Calculated properties

Crystal & System & Functional & Remark & Relative Gibbs energy of the post-reaction complex (25 °C, separated reactants as zero) [kJ mol⁻¹] \\
\hline
aqueous cleavage of the Si-Ge bond of Si(OH)2-Ge on an edge of a ten-atom cage cut from silicon and capped with H, as on a (100) face, with Si elsewhere (a cluster model of SiGe) by HF2⁻ & 3 further explicit waters, etchant at 1 mol/L, associative path & LC-ωPBE-D3(BJ)/SMD//B3LYP-D4 & this method missed its lab check & -56.5 \\
Si–N bond-breaking reaction between H$_2$PO$_4$⁻ and a cluster mimicking silicon nitride (Si(OH)F$_2$-NHSiH$_3$) under aqueous conditions & 3 further explicit waters, etchant at 1 mol/L, associative path & PBE0-D3(BJ)/SMD//B3LYP-D4 & this method missed its lab check & -23.2 \\
the aqueous cleavage of the In-N bond of InCl2(H2O)-NH2 (a cluster model of InN) by acid hydrolysis with H3O⁺ & 3 further explicit waters, etchant at 1 mol/L, hydrolysis & r²SCAN-D4/SMD//B3LYP-D4 & this method missed its lab check; includes the metal's uptake of water; the metal may hold too few waters & -24.4 \\
aqueous cleavage of the Si-N bond of SiCl(OH)2-NHSiH3 (a cluster model of nitride with leftover Cl) by OH⁻ with N(CH3)4⁺ & 3 further explicit waters, etchant at 1 mol/L, its parts already together, associative path & r²SCAN-D4/SMD//B3LYP-D4 & this method missed its lab check & -64.4 \\
aqueous cleavage of the Sn-O bond of Sn(CH3)(OH)2-OSn(OH)2CH3 (a cluster model of a tin-oxo resist) by H2O2 (keeping its O-O bond) & 3 further explicit waters, etchant at 1 mol/L, a path on which the metal first binds the new group & LC-ωPBE-D3(BJ)/SMD//B3LYP-D4 & this method missed its lab check; includes the metal's uptake of water; the metal may hold too few waters; forms with a further bridge, which can be much lower, were left out & 0.7 \\
the aqueous cleavage of the Si-Si bond of SiH(OH)-Si on an edge of a ten-atom cage cut from silicon and capped with H, as on a (100) face (a cluster model of silicon) by NH2O⁻ & 3 further explicit waters, etchant at 1 mol/L, associative path & ωB97M-V/SMD//B3LYP-D4 & this method missed its lab check & -89.0 \\
the aqueous cleavage of the Ga-N bond of Ga(OH)F(H2O)-NHGa(OH)2(H2O) (a cluster model of GaN) by HF2⁻ & 3 further explicit waters, etchant at 1 mol/L, a path on which the metal first binds the new group & ωB97M-V/SMD//B3LYP-D4 & this method missed its lab check; includes the metal's uptake of water; the metal may hold too few waters; forms with a further bridge, which can be much lower, were left out & -46.5 \\
H$_3$O⁺-assisted hydrolytic cleavage of the Ge–O linkage of Ge(OH)$_3$-OSiH$_3$ (a molecular model of SiGe oxide) in water & 4 further explicit waters, etchant at 1 mol/L, associative path & ωB97M-V/C-PCM//B3LYP-D4 & this method missed its lab check; probably too high, as the hydronium must stay beside the bond & 41.9 \\